Calculated properties

| Crystal | Space group | Case | Functional | Remark | Result |
|---|---|---|---|---|---|
| ordered GeS0.5Te0.5(100) | P2_1/m | 5.8 Å thick film | MACE-MPA-0 (machine-learned potential) | doubtful: the cell's symmetry or starting geometry may have kept it from a lower structure | E_surf 0.1 J m⁻² |
| ilmenite TiFeO3 | R-3 | - | DFT-r2SCAN | - | net magnetization 0.8 Bohr magnetons per atom |
| NiCo5(10-10) | P-62m | 14.8 Å thick film | DFT-PBEsol | - | mean density of states in a window of roughly ±0.2 eV centred on EF 0.967 states/eV per atom; spin polarization near EF -69.51 %; largest on-site spin moment 1.921 μ_B |
| Zn2HgTe3 | Cm | - | DFT-r2SCAN | - | theoretical largest spacing between adjacent energy levels near the Fermi level 0.884 eV; theoretical electronic gap between occupied and empty levels 0.884 eV |